With r²SCAN+rVV10, we obtain for the reaction AcOH → OAc* + H* (by O-H scission, opening one of the surface's Si-N bonds; AcOH = acetic acid) on β-Si3N4(0001) with 6.0 OH and 6.0 NH per nm² (1.50 nm² cell) (remark: the slab has a lower form) a H-N distance at the transition state (a bond that the reaction forms) of 1.03 Å, a O-Si distance at the transition state (a bond that the reaction forms) of 2.29 Å, a O-H distance at the transition state (a bond that the reaction breaks) of 2.33 Å, a N-Si distance at the transition state (a bond that the reaction breaks) of 1.94 Å and a lower bound on the transition state's imaginary frequency of 106 cm-1. Calculations on S-for-Al substitution at the Σ5 (310)[001] symmetric tilt grain boundary in IrAl of CsCl type (area per solute atom of 0.85 nm²) with DFT-PBEsol (remark: not checked against measurements) yield a Rice-Wang change in the work of separation per solute atom (negative if embrittling) (solute at its most stable site on either fracture surface) of -1.75 eV. Calculations on phosphorus replacing silicon (P_Si) in zircon-type HfSiO4 (charge 0, spin 1/2, about C2 symmetry, nucleus: Si with 4 O at 1.62 to 1.63 Å, 5.5 Å from the atom with the most spin, mean of 2 alike) with hybrid DFT (HSE06) (remark: this charge is never the stable one; the isotropic part lacks core polarization) yield an isotropic ²⁹Si hyperfine coupling a of -1.55 MHz and an axial ²⁹Si hyperfine coupling b (A∥ = a + 2b) of -0.20 MHz. Calculations on the electron-induced dipolar dissociation of gaseous BaI2 into I⁻ and BaI⁺ with B2GP-PLYP-D3(BJ)//ωB97X-D3(BJ) (remark: not checked against measurements) yield a thermochemical threshold energy at 0 K of 5.77 eV. With RPBE-D3//r²SCAN+rVV10, we obtain for trifluoroacetylacetone (enol) adsorbed on α-cristobalite SiO2(101) with 2.4 OSiMe3 and 2.4 OH per nm² (coverage 0.61 per nm², reacted: C6H8O2F3 (with CH3 from the surface, on Si), 1 O-H bond opened and 1 O-H bond formed) (remark: not checked against measurements; one of several forms of this termination; other products may be lower) a reactive adsorption energy from the gas (negative if exothermic) of -1.14 eV. Calculations on hydroxylated α-Al2O3(0001) at 15.3 bridging OH per 100 Å², after replacing 5.1 OH per 100 Å² by Br (1.37 nm² surface cell) with r²SCAN+rVV10 (remark: a rebuilt layer, which a real surface needn't reach; from a provisional projection) yield a mean Br-Al ICOHP (added Br bonded to 1 Al) of -6.16 eV and a mean Br-Al bond order ICOBI (added Br bonded to 1 Al) of 0.82. With DFT-PBEsol, we obtain for Si substituting for Ni at the coincidence interface of Si-terminated NiSi2(111) with Ta-terminated WC-type TaN(0001) (interface supercell with 7:12 surface cells, twist 10.9°, TaN strain components -1% and -1%, 1 antisite atom per 0.88 nm²) (remark: the same calculation in r2SCAN missed its lab check; an idealized interface, with no sites tried inside the TaN; the conductor would break within itself first) a Rice-Wang change in the work of separation per antisite atom (negative if embrittling) (antisite atom on the TaN fracture surface) of 0.33 eV. With DFT (r2SCAN), we obtain for Ni3Sn-type La3Al (P63/mmc) a lattice constant a of 7.249 Å and a lattice constant c of 5.444 Å. Measurements on La3Al (P63/mmc) find a = 7.195, c = 5.503 Å (hexagonal, CdMg3 type). With transition-state theory on r²SCAN+rVV10, we obtain for the reaction CoCp2 → Co(C5H5)* + C5H5* (CoCp2 = bis(cyclopentadienyl)cobalt) at a full inhibitor layer of bis(dimethylamino)dimethylsilane (bound by SiMe2(NMe2)2 → SiC6H17N2* + ½ H2; 0.7 per nm²) on pristine Co(0001) (1.47 nm² surface unit cell, gas-phase pressure of 10 Pa) (remark: not checked against measurements; from a constrained structure, not a true saddle; the inhibitors move aside, over an unknown barrier; with estimated vibrations) a log10 of the prefactor of the reaction from the adsorbed state in s⁻¹ (250 °C) of 11.2 and a log10 of the rate constant of the reaction from the adsorbed state in s⁻¹ (250 °C) of 3.9. With DFT (r2SCAN), we obtain for Cl trapped at a vacancy of N in TaN (P-62m) (Cl next to 5 Ta and 4 N) (remark: not checked against measurements; the small cell strains the interstitial, raising its energy) a binding energy of interstitial Cl to the vacancy (positive if they attract, without zero-point energy) of 3.60 eV and a binding energy of interstitial Cl to the vacancy (positive if they attract, with zero-point energy) of 3.60 eV. Calculations on an O atom (bonded to 3 In; 1.89 Å from the defect) at an O vacancy (charge +2; the missing O was bonded to 4 In; nearest metals In at 2.0 Å, In at 2.1 Å, In at 2.3 Å, In at 2.6 Å and In at 3.4 Å) in indium zinc oxide (amorphous, 2 In per 1 Zn) with LAK on r²SCAN geometries (remark: such values missed their lab check; a learned potential made the glass) yield a quadrupole coupling C_Q of ¹⁷O of 5.07 MHz. Calculations on ZrRu2 (P63/mmc) (r2SCAN structure) with hybrid DFT (HSE06) yield a ballistic conductance per area (across the (0001) plane) of 0.505 ×10¹⁵ S/m², a ballistic conductance per area (across the (10-10) plane) of 0.422 ×10¹⁵ S/m², a ballistic conductance per area (across the (11-20) plane) of 0.436 ×10¹⁵ S/m² and a ballistic conductance per area (across the (10-11) plane) of 0.461 ×10¹⁵ S/m². With PBE0-D3(BJ)//ωB97X-D3(BJ), we obtain for the gas-phase dissociative electron attachment e⁻ + Ta(NtBu)Cl → TaCl⁻ + NtBu (remark: not checked against measurements; includes a large, rough spin-orbit shift) a thermochemical threshold energy at 0 K of 4.74 eV. Calculations on LuIrSi (Pnma) (r2SCAN structure, axes b < a < c) with DFT-PBEsol yield a ballistic conductance per area (across the (001) plane) of 0.234 ×10¹⁵ S/m², a ballistic conductance per area (across the (100) plane) of 0.210 ×10¹⁵ S/m², a ballistic conductance per area (across the (010) plane) of 0.288 ×10¹⁵ S/m², a ballistic conductance per area (across the (110) plane) of 0.270 ×10¹⁵ S/m², a ballistic conductance per area (across the (101) plane) of 0.231 ×10¹⁵ S/m² and a ballistic conductance per area (across the (011) plane) of 0.295 ×10¹⁵ S/m². With PW6B95-D3(BJ)//ωB97X-D3(BJ), we obtain for a reaction intermediate of InF3 + AlCl3 → InClF2 + AlCl2F (ligand exchange, gas phase) (on the singlet surface, new bonds made with the old ones still present) (remark: not checked against measurements) an enthalpy at 298 K relative to the separated reactants of -208.2 kJ/mol. Calculations on Ca on C's site in C (Fd-3m) with DFT (r2SCAN) yield a distance from the Ca atom to its nearest neighbour, C (charge -2) of 1.92 Å and a displacement of the Ca atom from the lattice site (charge -2) of 0.13 Å. Calculations on gaseous RuI(CO)3⁻ (anion of: tricarbonyliodoruthenium) with ωB97M-V//ωB97X-D3(BJ) yield a ground-state spin multiplicity of 1. Calculations on a short-circuited Ni(111)/wurtzite Al0.75Sc0.25N(0001)/Ni(111) capacitor (single-domain film of 8 cation layers, minority cations ordered in zigzag chains, sharp interfaces, fcc Ni electrodes strained to the film lattice) with r²SCAN+rVV10 (remark: not checked against measurements) yield an out-of-plane zero-field polarization of the structure in the film's middle (counted from the layered hexagonal structure) of 118.4 μC/cm², an electric displacement field in the film's middle of 119.1 μC/cm², an out-of-plane strain in the film's middle (relative to the bulk at the same in-plane lattice) of 0.2 % and a mean out-of-plane polar cation-anion offset in the bulk of 0.55 Å. With r²SCAN+rVV10, we obtain for GaEt3 adsorbed on bare CoSi2(111), ending in a Si-Co-Si trilayer (undissociated, 0.91 molecules/nm²) (remark: at best metastable, as a reacted form is lower in r2SCAN+rVV10) a deformation energy of the surface of 0.01 eV, a deformation energy of the adsorbate of 0.39 eV, an interaction energy of the deformed adsorbate and surface of -1.26 eV and a nonlocal dispersion term of the adsorption energy of -0.61 eV. With HSE06 on r²SCAN geometries, we obtain for an O atom (bonded to 4 In; 3.01 Å from the defect) at an O vacancy holding one H (charge +1; as H on metal; the missing O was bonded to 3 In and 1 Zn; nearest metals Zn at 1.7 Å, In at 2.2 Å, In at 2.5 Å, In at 2.6 Å and In at 3.4 Å) in non-crystalline In–Ga–Zn oxide with [In]:[Ga]:[Zn] = 3:1:2 (remark: such values missed their lab check; a learned potential made the glass; includes a lasting rearrangement of the glass) a quadrupole coupling C_Q of ¹⁷O of 1.43 MHz. Calculations on Mn migration by the vacancy mechanism in WC (P-6m2) (on C's site, paired with a vacancy of C) with DFT (r2SCAN) yield a Bader charge of Mn (in the lowest state) of -0.22 e, a magnetic moment of Mn (in the lowest state) of 0.0 μB, a relaxation volume (in the lowest state) of 7.5 Å³, a shortest Mn-C distance (in the lowest state) of 2.08 Å and a shortest Mn-W distance (in the lowest state) of 2.22 Å. Calculations on gaseous BH2F (name: fluoroborane) with ωB97X-D3(BJ) yield a Hirshfeld charge on the B atom of 0.26 e, a Hirshfeld charge on each H atom of -0.06 e and a Hirshfeld charge on the F atom of -0.14 e. With RPBE, we obtain for the Σ17 (410)[001] symmetric tilt grain boundary in rock-salt TiC (remark: not checked against measurements) a work of separation of 1.49 J/m². Calculations on the reaction CH3C* → CH2C* + H* on Pt(111) with RPBE//rev-vdW-DF2 (remark: not checked against measurements) yield a reaction energy (each species adsorbed separately) of 0.59 eV. Calculations on the reaction Ru(cyclo[CH2CHCHCHCHCH])(cymene)* → Ru(cymene)* + cyclo[CH2CHCHCHCHCH]* on Ru(0001) (cymene: p-cymene) with RPBE//rev-vdW-DF2 (remark: the barrier may be far too high, as the path may not begin at the reactant's lowest pose; no saddle, as the path falls straight to the products) yield an energy of the proposed path's top above the adsorbed reactant of 0.17 eV. With HSE06 on r²SCAN geometries, we obtain for an In atom (neighbours O at 2.02, 2.10, 2.20, 2.37 and 2.42 Å; nearest metal Zn at 3.15 Å; 2.07 Å from the defect) at an O vacancy (charge +2; the missing O was bonded to 2 In and 1 Zn; nearest metals In at 2.1 Å, In at 2.4 Å, Zn at 2.7 Å, Ga at 3.1 Å and Zn at 3.4 Å) in non-crystalline In–Ga–Zn oxide with [In]:[Ga]:[Zn] = 2:1:2 (remark: such values missed their lab check, which had only other elements; a learned potential made the glass) a quadrupole coupling C_Q of ¹¹⁵In of -342 MHz and a field-gradient asymmetry η of 0.65. With a collision-limit estimate on CCSD(T)//PBE0-D3(BJ), we obtain for the gas-phase reaction SnCl3(OSiH3) → SnCl3 + OSiH3 (remark: not checked against measurements) a log10 of an upper bound on the high-pressure rate constant in s⁻¹ (200 °C) of -23.8, a log10 of an upper bound on the high-pressure rate constant in s⁻¹ (300 °C) of -16.4 and a log10 of an upper bound on the high-pressure rate constant in s⁻¹ (400 °C) of -11.2. Calculations on the gas-phase EI fragmentation pathway AlF(NH2) + e⁻ → Al(NH2) + F⁺ + 2e⁻ with r²SCAN-D4//ωB97X-D3(BJ) (remark: not checked against measurements) yield a thermochemical threshold energy at 0 K of 22.70 eV. With ωB97X-D3(BJ), we obtain for gaseous Mo(EtCp)2H2 (name: bis(ethylcyclopentadienyl)dihydridomolybdenum) a zero-point energy of 8.211 eV. Calculations on an O vacancy with added N near the interface of amorphous SiO2 on amorphous InGaZnO4 (model 2) (2.3 Å into the amorphous InGaZnO4 from interface 1) with HISS (remark: one site in one model; the defect moves or rebonds away from this site; an unsure charge correction; a lower structure may be missing; includes a wider rearrangement of the stack; not checked against measurements) yield a binding energy (positive if bound) relative to a free N atom (charge +2 before and after) of 1.05 eV, a binding energy (positive if bound) relative to a free N atom (Fermi level at the VBM of amorphous InGaZnO4) of 2.41 eV and a binding energy (positive if bound) relative to a free N atom (Fermi level at mid-gap of amorphous InGaZnO4) of 1.05 eV. Calculations on the gas-phase reaction TiCl3(OH) → TiCl3 + OH with a collision-limit estimate on r²SCAN-D4//PBE0-D3(BJ) (remark: not checked against measurements) yield a log10 of an upper bound on the high-pressure rate constant in s⁻¹ (200 °C) of -31.9, a log10 of an upper bound on the high-pressure rate constant in s⁻¹ (300 °C) of -23.4 and a log10 of an upper bound on the high-pressure rate constant in s⁻¹ (400 °C) of -17.5. Calculations on tetragonal (P42/nmc) HfO2 with Si on 3.12% of the cation sites and Sn on 3.12% of the cation sites (stress-free, one quasi-random Hf30SiSnO64 cell) with DFT (LDA) (remark: the same calculation in r2SCAN+rVV10 missed its lab check; the tetragonal cell is distorted, and is tetragonal only on average) yield a mean static permittivity (at fixed strain) of 29.4, a lowest principal static permittivity (at fixed strain) of 19.4, a middle principal static permittivity (at fixed strain) of 31.5 and a highest principal static permittivity (at fixed strain) of 37.4.